Simulation summary

Zr8NiPtGa2 in P422 was studied in AM05, where its calculated band gap equals 0.00 eV.
Within DFT-r2SCAN, Li2PtH6 (lithium platinum hydride) in Fm-3m (-2% uniaxial strain along [110]) is found to have a calculated band gap of 3.09 eV.
WTa3Te8 (tungsten tantalum telluride) in P-6m2 (at 4 GPa) was studied in rev-vdW-DF2, where its calculated band gap equals 0.00 eV.
Within DFT (LDA), CIAs in Pmmn is found to have a calculated band gap of 2.47 eV.
ordered HfSe1.75Te0.25 in P3m1 (-1.5% biaxial strain in the (0001) plane) was studied in TPSS, where its calculated band gap equals 0.00 eV.
Mg2CdI6 (magnesium cadmium iodide) in C2/m was studied in DSH, where its calculated band gap equals 4.53 eV.
Pb2SiO4 in Pnma (at 2.5 GPa) was studied in DFT-HSE06, where its calculated band gap equals 4.23 eV.
S in P3_221 (+1.5% uniaxial strain along [0001], other dimensions held) was studied in HSE06+D3, where its calculated band gap equals 3.27 eV. Experimentally, unstrained S (Fddd) has a band gap of 2.5 eV.
Within DFT-PBEsol, PbGe3 in P-4m2 (+1% biaxial strain in the (110) plane) is found to have a calculated band gap of 0.00 eV.
Within DFT-HSE06, B2 MnPd in Pm-3m (-2% biaxial strain in the (111) plane) (remark: not the ground state) is found to have a calculated band gap of 0.00 eV. In the lab, unstrained MnPd (P4/mmm) shows a band gap of 0 eV (metallic, no gap).
Within DFT-PBEsol, intermetallic Ca8Zn6CdGa in Cmmm is found to have a calculated band gap of 0.00 eV.
SiCl2F3I in Cmce (at 1 GPa) was studied in DSH, where its calculated band gap equals 5.24 eV.